{"compound": "Th2C2S", "space_group": "C2/c, no. 15", "method": "HSE06 hybrid DFT", "bandgap calculated with spin–orbit coupling (SOC) [eV]": 0.00}
{"compound": "Bi2Rh2La", "space_group": "P21/m, no. 11", "method": "r2SCAN meta-GGA", "bandgap calculated with spin–orbit coupling (SOC) [eV]": 0.00}
{"compound": "NbZr3Hf2N6", "space_group": "C2/m, no. 12", "method": "r2SCAN meta-GGA", "bandgap calculated with spin–orbit coupling (SOC) [eV]": 0.00}
{"compound": "AuBi2Se2", "space_group": "P21/m, no. 11", "method": "HSE06 hybrid DFT", "bandgap calculated with spin–orbit coupling (SOC) [eV]": 0.00}
{"compound": "Ni2Pt", "space_group": "Pm", "method": "r2SCAN meta-GGA", "bandgap calculated with spin–orbit coupling (SOC) [eV]": 0.00}
{"compound": "Hg3TlSe2", "space_group": "C2/m, no. 12", "method": "r2SCAN+rVV10", "bandgap calculated with spin–orbit coupling (SOC) [eV]": 0.00}
{"compound": "ordered In0.125Ga0.875Sb", "space_group": "F-43m, no. 216", "method": "HSE06 hybrid DFT", "bandgap calculated with spin–orbit coupling (SOC) [eV]": 0.37}
{"compound": "InBiS2", "space_group": "C2/m, no. 12", "method": "HSE06 hybrid DFT", "bandgap calculated with spin–orbit coupling (SOC) [eV]": 0.00}